At the r²SCAN level, the (11$\bar{2}$0) facet of SnSi$_{8}$C (R3m) (7.5-Å-thick slab) shows a work function Φ of 5.09 eV. At the GGA-PBEsol level, Bi$_{3}$Y$_{4}$La$_{4}$Sb (I4mm) shows a density of states N(E) averaged over approximately E$_{F}$ ± 0.4 eV of 1.116 states/eV per atom, an isotropic shear modulus μ (Hill approximation) of 30.20 GPa, a Young's modulus E in the Hill approximation of 77.12 GPa, a highest zone-center phonon frequency of the computed cell of 174.5 cm-1, an enthalpy of mixing ΔH$_{mix}$ from the P4/nmm end members LaYBi and LaYSb of 1.169 meV atom⁻¹ and a polycrystalline Poisson's ratio ν (Hill average) of 0.277. According to r²SCAN, Sc$_{Zn}$ in zincblende zinc sulphide (F$\bar{4}$3m) (1 out of 27) (remark: doubtful) has a substitution energy of -0.51 eV. According to r²SCAN, the (11$\bar{2}$0) facet of Sn$_{4}$CuAu$_{2}$Co (P3m1) (8.2-Å-thick slab) has a density of states N(E) averaged over approximately E$_{F}$ ± 0.2 eV of 0.603 states/eV per atom. At the r²SCAN level, the (001) facet of Pt$_{2}$La$_{5}$ (C2/c) (10.8-Å-thick slab) shows a work function Φ of 2.93 eV. At the r²SCAN level, Zr$_{Ir}^{0}$ in GaIrZr$_{4}$ (I422) (simulation box of 24 atoms) shows a density of states N(E) averaged over approximately E$_{F}$ ± 0.4 eV of 0.990 states/eV per atom. According to GGA-PBEsol, RhOsSrBaO$_{6}$ (R3) has a net magnetic moment μ of 0.27 Bohr magnetons per atom. At the GGA-PBEsol level, Al$_{2}$AuMg$_{8}$ (Immm) shows a lowest zone-center optical phonon frequency (negative if imaginary) of 41.56 cm-1. At the r²SCAN level, W$_{2}$InScO$_{8}$ (P$\bar{3}$m1) shows an effective mass of electrons of 1.22 m0. According to DFT-LDA, v$_{In}^{0}$ (site 3 of 5) in GaIn$_{5}$N$_{6}$ (Cm) (simulation box of 36 atoms) has a calculated HOMO-LUMO energy gap ΔE$_{HL}$ of 0.000 eV. According to r²SCAN+rVV10, the (100) surface of Na2ZnPH (P21/m) (17.9 Å film) has a surface formation energy of 0.39 J m⁻². According to r²SCAN, the (11$\bar{2}$0) facet of PdPtSrO$_{6}$ (P312) (5.2-Å-thick slab) has a calculated bandgap energy of 0.68 eV. At the r²SCAN level, Ni$_{4}$Co$_{5}$Mn (Pmmm) shows a net magnetic moment μ of 1.60 Bohr magnetons per atom. According to r²SCAN, the (010) facet of Co$_{2}$TaB$_{4}$ (Immm) (7.8-Å-thick slab) has a density of states N(E) averaged over approximately E$_{F}$ ± 0.2 eV of 0.408 states/eV per atom. At the r²SCAN level, the (010) facet of TaTiO$_{4}$ (P2$_{1}$/c) (9.4-Å-thick slab) shows a net magnetic moment μ of 0.17 Bohr magnetons per atom. At the DFT-LDA level, Lu$_{Au}$ in A15 AuV$_{3}$ (doped with 25% lutetium) shows a density of states N(E) averaged over approximately E$_{F}$ ± 0.4 eV of 1.336 states/eV per atom.